Task: estimate the r²SCAN result for A15 Ti3Hg [Pm-3n].
Answer: Ti-site Vzz 1.92 ×10²¹ V/m², EFG asymmetry (Ti) 0.09, absolute value of the nuclear quadrupole coupling constant of titanium 11.5 MHz and maximum titanium nuclear quadrupole resonance (NQR) frequency 2.46 MHz

Task: estimate the r²SCAN result for SrFe5As3 [Cmcm].
Answer: Sr-site Vzz -2.06 ×10²¹ V/m², EFG asymmetry (Sr) 0.36, absolute value of the nuclear quadrupole coupling constant of strontium 15.2 MHz and maximum strontium nuclear quadrupole resonance (NQR) frequency 2.50 MHz

Task: estimate the r²SCAN result for tetragonal Y2ScAlC [P4/mmm].
Answer: Y-site Vzz -20.0 ×10²¹ V/m², EFG asymmetry (Y) 0.02, Sc-site Vzz -12.4 ×10²¹ V/m², EFG asymmetry (Sc) 0.00, absolute value of the nuclear quadrupole coupling constant of scandium 66.0 MHz and maximum scandium nuclear quadrupole resonance (NQR) frequency 14.1 MHz

Q: What does r²SCAN+rVV10 give for orthorhombic Cu2CdGeTe2Se2 [Fmm2]?
A: The Cu-site Vzz is 0.69 ×10²¹ V/m², the EFG asymmetry (Cu) is 0.31, the absolute value of the nuclear quadrupole coupling constant of copper is 3.69 MHz, the maximum copper nuclear quadrupole resonance (NQR) frequency is 1.87 MHz, the Cd-site Vzz is 3.34 ×10²¹ V/m² and the EFG asymmetry (Cd) is 0.17.

Task: estimate the r²SCAN+rVV10 result for triclinic C22H12Br4FeO2S16 [P1].
Answer: Fe-site Vzz -0.46 ×10²¹ V/m² and EFG asymmetry (Fe) 0.19

Q: What does r²SCAN+U+rVV10 give for monoclinic CdMnH2Cl8 [C2/m]?
A: The H-site Vzz is 1.53 ×10²¹ V/m², the EFG asymmetry (H) is 0.08, the absolute value of the nuclear quadrupole coupling constant of hydrogen is 0.106 MHz and the maximum hydrogen nuclear quadrupole resonance (NQR) frequency is 0.081 MHz.

Task: estimate the r²SCAN+U result for monoclinic SrBiCoRuO6 [Pc].
Answer: Ru-site Vzz -1.02 ×10²¹ V/m², EFG asymmetry (Ru) 0.77, absolute value of the nuclear quadrupole coupling constant of ruthenium 11.4 MHz and maximum ruthenium nuclear quadrupole resonance (NQR) frequency 3.12 MHz

Q: What does r²SCAN+rVV10 give for rhombohedral Na3Tl3SnCl8 [R-3m]?
A: The Na-site Vzz is -0.122 ×10²¹ V/m², the EFG asymmetry (Na) is 0.92, the absolute value of the nuclear quadrupole coupling constant of sodium is 0.308 MHz, the maximum sodium nuclear quadrupole resonance (NQR) frequency is 0.174 MHz, the Tl-site Vzz is -6.65 ×10²¹ V/m² and the EFG asymmetry (Tl) is 0.02.